DFT results

Calculations on the band of the C-C stretch of CH bonded to two C and Hf (the higher in wavenumber of 2 such; 2 modes per cell) at the reacting site before the step O-Hf(C5H5)(OH)2* + H2O → O-Hf(OH)3* + CpH (earlier: HfCp(NMe2)3 binds at O-H and loses NMe2 as HNMe2, then H2O replaces the grafted group's NMe2 with OH, releasing HNMe2 (twice)) on α-cristobalite SiO2(101) with 4.9 single silanols per nm² (1.6 nm² cell) with PBEsol (remark: such values missed their lab check in r2SCAN+rVV10) yield an intensity-weighted ⟨ν̃_harm⟩ of 1371 1/cm.